am-Ga₂O₃, O atom (neighbours Ga at 1.85 Å (which has 5 O), Ga at 1.87 Å (4 O), Ga at 1.92 Å (5 O)), no defects, quench #3, broadening = 1 eV, energy calibrated to expt. ZnO peak by LAK with a full core hole on r²SCAN geometries (remark: not checked against measurements; a learned potential made the glass) => O K-edge absorption intensity at the top of peak 1 of 4 (as a cross section) 1.33 Mb, σ_peak (O K-edge, 2nd of 4 peaks) 0.71 Mb, O K-edge XANES peak cross-section (peak 3 of 4) 0.59 Mb, O K-edge absorption cross section at the 4th of 4 peaks 0.62 Mb
amorphous In-Ga-Zn oxide (In:Ga:Zn = 5:1:6), O atom (neighbours Zn at 1.92 Å (which has 4 O), Zn at 1.99 Å (4 O), Zn at 2.13 Å (5 O), In at 2.18 Å (6 O)), defect-free, quenched sample 2, 1 eV broadening, energy scale calibrated to ZnO's measured peak by r²SCAN with a full core hole (remark: not checked against measurements; a learned potential made the glass) => O K-edge absorption intensity at the top of peak 1 of 3 (as a cross section) 1.34 Mb, σ_peak (O K-edge, 2nd of 3 peaks) 0.72 Mb, O K-edge XANES peak cross-section (peak 3 of 3) 0.59 Mb
amorphous In-Ga-Zn oxide (In:Ga:Zn = 5:1:3), O atom (neighbours In at 2.07 Å (which has 5 O), In at 2.09 Å (6 O), In at 2.20 Å (6 O); 3.6 Å from the defect) at an O vacancy (charge 0; the missing O was bonded to 2 In, 1 Ga and 1 Zn; nearest metals In at 1.6 Å, In at 2.0 Å, Zn at 2.5 Å, Ga at 2.8 Å and Zn at 3.6 Å), 1 eV broadening, energy scale calibrated to ZnO's measured peak by r²SCAN with a full core hole (remark: not checked against measurements; a learned potential made the glass) => O K-edge absorption intensity at the top of peak 1 of 3 (as a cross section) 0.97 Mb, σ_peak (O K-edge, 2nd of 3 peaks) 0.77 Mb, O K-edge XANES peak cross-section (peak 3 of 3) 0.31 Mb
a-In–Ga–Zn–O with cation ratio In:Ga:Zn = 4:1:1, O atom (neighbours Zn at 1.92 Å (which has 4 O), In at 2.16 Å (6 O), In at 2.17 Å (6 O), In at 2.24 Å (5 O)), no defects, quench #4, broadening = 1 eV, energy calibrated to expt. ZnO peak by r²SCAN with half a core hole (remark: not checked against measurements; a learned potential made the glass) => O K-edge absorption intensity at the top of peak 1 of 2 (as a cross section) 0.92 Mb, σ_peak (O K-edge, 2nd of 2 peaks) 1.09 Mb
a-In–Ga–Zn–O with cation ratio In:Ga:Zn = 3:1:1, O atom (neighbours Ga at 1.88 Å (which has 4 O), Zn at 2.04 Å (3 O), In at 2.12 Å (5 O), Zn at 2.15 Å (5 O); 2.56 Å from the defect) at an O vacancy (charge 0; the missing O was bonded to 2 In and 2 Zn; nearest metals In at 1.8 Å, Zn at 2.0 Å, Zn at 2.1 Å, In at 2.4 Å and Zn at 3.2 Å), 1 eV broadening applied, energy calibrant: measured ZnO peak by r²SCAN with half a core hole (remark: not checked against measurements; a learned potential made the glass) => O K-edge absorption intensity at the top of peak 1 of 2 (as a cross section) 1.13 Mb, σ_peak (O K-edge, 2nd of 2 peaks) 1.13 Mb
a-In–Ga–Zn–O with cation ratio In:Ga:Zn = 10:1:1, O atom (neighbours In at 2.13 Å (which has 5 O), In at 2.16 Å (5 O), In at 2.28 Å (6 O), In at 2.42 Å (5 O); 2.72 Å from the defect) at an O vacancy (charge 0; the missing O was bonded to 4 In; nearest metals In at 1.9 Å, In at 2.1 Å, In at 2.3 Å, In at 2.3 Å and In at 3.4 Å), 1 eV broadening applied, energy calibrant: measured ZnO peak by r²SCAN with a full core hole (remark: not checked against measurements; a learned potential made the glass) => O K-edge absorption intensity at the top of peak 1 of 3 (as a cross section) 0.86 Mb, σ_peak (O K-edge, 2nd of 3 peaks) 0.83 Mb, O K-edge XANES peak cross-section (peak 3 of 3) 0.34 Mb
amorphous In-Ga-Zn oxide (In:Ga:Zn = 2:1:2), O atom (neighbours Ga at 1.80 Å (which has 4 O), Zn at 1.91 Å (4 O), Zn at 1.94 Å (4 O); 3.54 Å from the defect) at an O vacancy (charge +2; the missing O was bonded to 1 In and 3 Zn; nearest metals Zn at 1.8 Å, Zn at 2.7 Å, In at 3.1 Å, Zn at 3.5 Å and Ga at 3.6 Å), 1 eV broadening, energy scale calibrated to ZnO's measured peak by LAK with a full core hole on r²SCAN geometries (remark: not checked against measurements; a learned potential made the glass; includes a lasting rearrangement of the glass) => O K-edge absorption intensity at the top of peak 1 of 3 (as a cross section) 1.00 Mb, σ_peak (O K-edge, 2nd of 3 peaks) 0.97 Mb, O K-edge XANES peak cross-section (peak 3 of 3) 0.60 Mb
am-In₂O₃, O atom (neighbours In at 2.13 Å (which has 5 O), In at 2.15 Å (6 O), In at 2.51 Å (6 O), In at 2.54 Å (6 O); 1.97 Å from the defect) at an O vacancy (charge +2; the missing O was bonded to 4 In; nearest metals In at 2.0 Å, In at 2.4 Å, In at 2.5 Å, In at 2.7 Å and In at 3.2 Å), 1 eV broadening applied, energy calibrant: measured ZnO peak by r²SCAN with half a core hole (remark: not checked against measurements; a learned potential made the glass; includes a lasting rearrangement of the glass) => O K-edge absorption intensity at the top of peak 1 of 2 (as a cross section) 1.56 Mb, σ_peak (O K-edge, 2nd of 2 peaks) 0.86 Mb
amorphous InGaZnO₄ with a low mass density of 4.75 g cm⁻³, O atom (neighbours Ga at 1.84 Å (which has 4 O), In at 2.12 Å (5 O), In at 2.13 Å (6 O)), no defects, quench #3, broadening = 1 eV, energy calibrated to expt. ZnO peak by r²SCAN with a full core hole (remark: not checked against measurements; a learned potential made the glass) => O K-edge absorption intensity at the top of peak 1 of 2 (as a cross section) 1.06 Mb, σ_peak (O K-edge, 2nd of 2 peaks) 0.86 Mb
amorphous InZnO_x (In/Zn = 1/3), O atom (of a hydroxyl; neighbours Zn at 2.04 Å (which has 5 O), Zn at 2.10 Å (4 O), In at 2.32 Å (6 O); H at 0.970 Å; 0.97 Å from the defect) at interstitial H (charge +1; as a hydroxyl; nearest metals Zn at 2.4 Å, Zn at 2.4 Å, Zn at 2.4 Å, In at 2.5 Å and In at 2.7 Å), 1 eV broadening applied, energy calibrant: measured ZnO peak by r²SCAN with a full core hole (remark: not checked against measurements; a learned potential made the glass) => oxygen K-shell absorption cross-section σ at the spectrum's only peak 1.39 Mb
a-In–Ga–Zn–O with cation ratio In:Ga:Zn = 1:1:2, O atom (neighbours Zn at 1.92 Å (which has 4 O), Zn at 1.97 Å (6 O), In at 2.12 Å (5 O), Ga at 2.17 Å (6 O); 2.95 Å from the defect) at an O vacancy (charge 0; the missing O was bonded to 1 In, 1 Ga and 2 Zn; nearest metals Zn at 1.8 Å, Ga at 2.1 Å, In at 2.5 Å, Zn at 2.6 Å and Zn at 2.9 Å), 1 eV broadening applied, energy calibrant: measured ZnO peak by r²SCAN with half a core hole (remark: not checked against measurements; a learned potential made the glass) => O K-edge absorption intensity at the top of peak 1 of 3 (as a cross section) 1.18 Mb, σ_peak (O K-edge, 2nd of 3 peaks) 0.93 Mb, O K-edge XANES peak cross-section (peak 3 of 3) 0.51 Mb
amorphous In-Ga-Zn oxide (In:Ga:Zn = 3:1:2), O atom (neighbours Ga at 1.84 Å (which has 4 O), Zn at 1.94 Å (5 O), In at 2.33 Å (5 O), In at 2.36 Å (6 O)), defect-free, quenched sample 2, 1 eV broadening, energy scale calibrated to ZnO's measured peak by LAK with a full core hole on r²SCAN geometries (remark: not checked against measurements; a learned potential made the glass) => O K-edge absorption intensity at the top of peak 1 of 4 (as a cross section) 0.87 Mb, σ_peak (O K-edge, 2nd of 4 peaks) 0.95 Mb, O K-edge XANES peak cross-section (peak 3 of 4) 0.88 Mb, O K-edge absorption cross section at the 4th of 4 peaks 0.37 Mb
amorphous In-Ga oxide (In:Ga = 1:1), O atom (neighbours In at 2.09 Å (which has 6 O), In at 2.11 Å (6 O), In at 2.24 Å (5 O), In at 2.26 Å (6 O); 3.19 Å from the defect) at an O vacancy (charge +2; the missing O was bonded to 1 In and 2 Ga; nearest metals Ga at 1.9 Å, In at 2.5 Å, Ga at 2.7 Å, In at 3.4 Å and Ga at 3.5 Å), 1 eV broadening, energy scale calibrated to ZnO's measured peak by r²SCAN with half a core hole (remark: not checked against measurements; a learned potential made the glass; includes a lasting rearrangement of the glass) => O K-edge absorption intensity at the top of peak 1 of 2 (as a cross section) 0.93 Mb, σ_peak (O K-edge, 2nd of 2 peaks) 0.89 Mb
a-In–Ga–Zn–O with cation ratio In:Ga:Zn = 1:3:6, O atom (neighbours Ga at 1.81 Å (which has 4 O), Zn at 2.03 Å (5 O), Zn at 2.03 Å (5 O), In at 2.49 Å (6 O)), no defects, quench #4, broadening = 1 eV, energy calibrated to expt. ZnO peak by r²SCAN with half a core hole (remark: not checked against measurements; a learned potential made the glass) => O K-edge absorption intensity at the top of peak 1 of 3 (as a cross section) 1.09 Mb, σ_peak (O K-edge, 2nd of 3 peaks) 0.83 Mb, O K-edge XANES peak cross-section (peak 3 of 3) 0.99 Mb
amorphous InGaO_x (In/Ga = 3/1), O atom (neighbours Ga at 2.00 Å (which has 5 O), In at 2.09 Å (5 O), In at 2.14 Å (6 O), In at 2.18 Å (5 O)), no defects, quench #1, broadening = 1 eV, energy calibrated to expt. ZnO peak by r²SCAN with a full core hole (remark: not checked against measurements; a learned potential made the glass) => O K-edge absorption intensity at the top of peak 1 of 3 (as a cross section) 0.87 Mb, σ_peak (O K-edge, 2nd of 3 peaks) 0.70 Mb, O K-edge XANES peak cross-section (peak 3 of 3) 0.78 Mb
amorphous In-Ga-Zn oxide (In:Ga:Zn = 1:2:1), O atom (neighbours Ga at 1.83 Å (which has 4 O), In at 2.10 Å (6 O), In at 2.14 Å (5 O)), defect-free, quenched sample 4, 1 eV broadening, energy scale calibrated to ZnO's measured peak by r²SCAN with a full core hole (remark: not checked against measurements; a learned potential made the glass) => O K-edge absorption intensity at the top of peak 1 of 4 (as a cross section) 1.03 Mb, σ_peak (O K-edge, 2nd of 4 peaks) 0.71 Mb, O K-edge XANES peak cross-section (peak 3 of 4) 0.43 Mb, O K-edge absorption cross section at the 4th of 4 peaks 0.40 Mb